Computed values

At the r²SCAN level, BaAg₃Te₃ [P6₃/m] (elements: Ag and Ba) shows an energy cost of the most favourable interchange of one silver atom and one barium atom of 0.74 eV.